* third transition state in the aqueous cleavage of the Ge-Ge bond of GeH(GeH3)2-GeH3 (a cluster model of germanium) by water, 3 further explicit waters, in pure water, direct path with no adduct; at this point: H transfer: ωB97M-V/SMD//B3LYP-D4 central Ge atomic charge (IAO) 0.53 e, net atomic charge of the leaving Ge from IAO population analysis -0.18 e
* intermediate in the aqueous cleavage of the Ge-Ge bond of GeH2(GeH3)-GeH3 (a cluster model of germanium) by water, 3 further explicit waters, in pure water, direct path with no adduct; at this point: with the bond broken and a new group on the center: ωB97M-V/SMD//B3LYP-D4 central Ge atomic charge (IAO) 0.66 e, net atomic charge of the leaving Ge from IAO population analysis -0.29 e, Wiberg bond index of the newly formed Ge–O bond 0.60
* the second intermediate in the aqueous oxidation of the Ge-Ge bond of GeF3-GeH3 (a cluster model of germanium) by H2O2, 3 further explicit waters, etchant at 1 mol/L, multistep oxidation; at this point: with the bond broken and nothing in its place: ωB97M-V/SMD//B3LYP-D4 central Ge atomic charge (IAO) 1.01 e, net atomic charge of the leaving Ge from IAO population analysis 0.80 e
* second transition state in the aqueous cleavage of the Ge-Ge bond of Ge(GeH3)2(OH)-GeH3 (a cluster model of germanium) by water, 3 further explicit waters, in pure water, direct path with no adduct; at this point: H transfer: ωB97M-V/SMD//B3LYP-D4 central Ge atomic charge (IAO) 0.87 e, net atomic charge of the leaving Ge from IAO population analysis -0.19 e
* fourth transition state in the aqueous cleavage of the Ge-Sn bond of Ge(OH)3-SnH3 (a cluster model of GeSn) by HF2⁻, 3 further explicit waters, etchant at 1 mol/L, associative path; at this point: 2 H transfers: ωB97M-V/SMD//B3LYP-D4 central Ge atomic charge (IAO) 1.80 e, net atomic charge of the leaving Sn from IAO population analysis 0.13 e
* second intermediate in the aqueous cleavage of the Ge-H bond of Ge(OH)3-H by OH⁻, 3 further explicit waters, etchant at 1 mol/L, associative path; at this point: with the bond broken and a new group on the center: ωB97M-V/SMD//B3LYP-D4 central Ge atomic charge (IAO) 1.77 e, net atomic charge of the leaving H from IAO population analysis -0.53 e
* third intermediate in the aqueous cleavage of the Ge-Ge bond of GeH2(OH)-GeH3 (a cluster model of germanium) by F⁻, 3 further explicit waters, etchant at 1 mol/L, associative path; at this point: with the bond broken and a new group on the center: ωB97M-V/SMD//B3LYP-D4 central Ge atomic charge (IAO) 1.20 e, net atomic charge of the leaving Ge from IAO population analysis -0.40 e, Wiberg bond index of the newly formed Ge–F bond 0.51
* second intermediate in the aqueous cleavage of the Ge-Ge bond of Ge(GeH3)(OH)2-GeH3 (a cluster model of germanium) by water (helped by F⁻), 3 further explicit waters, etchant at 1 mol/L, direct path with no adduct; at this point: with the bond broken and a new group on the center: ωB97M-V/SMD//B3LYP-D4 central Ge atomic charge (IAO) 1.32 e, net atomic charge of the leaving Ge from IAO population analysis -0.34 e
* the third intermediate in the aqueous cleavage of the Ge-Sn bond of GeF3-SnH3 (a cluster model of GeSn) by HF, 3 further explicit waters, etchant at 1 mol/L, associative path; at this point: with the bond broken and a new group on the center: ωB97M-V/SMD//B3LYP-D4 central Ge atomic charge (IAO) 1.97 e, net atomic charge of the leaving Sn from IAO population analysis -0.02 e, Wiberg bond index of the newly formed Ge–O bond 0.49
* second intermediate in the aqueous oxidation of the Ge-Si bond of Ge(SiH3)(OH)2-SiH3 (a cluster model of SiGe) by H2O2 with H3O⁺, 3 further explicit waters, etchant at 1 mol/L, its parts already together, multistep oxidation; at this point: with the bond broken and nothing in its place: ωB97M-V/SMD//B3LYP-D4 central Ge atomic charge (IAO) 0.45 e, net atomic charge of the leaving Si from IAO population analysis 1.01 e
* the second transition state in the aqueous cleavage of the Ge-Si bond of GeH(OH)2-SiH3 (a cluster model of SiGe) by water, 3 further explicit waters, in pure water, direct path with no adduct; at this point: 2 H transfers: ωB97M-V/SMD//B3LYP-D4 central Ge atomic charge (IAO) 1.49 e, net atomic charge of the leaving Si from IAO population analysis -0.10 e
* first transition state in the aqueous cleavage of the Ge-F bond of [GeF5-F]²⁻ by acid hydrolysis with H3O⁺, 3 further explicit waters, etchant at 1 mol/L, dissociative path; at this point: Ge-F breaks and H transfer: ωB97M-V/SMD//B3LYP-D4 central Ge atomic charge (IAO) 1.96 e, net atomic charge of the leaving F from IAO population analysis -0.58 e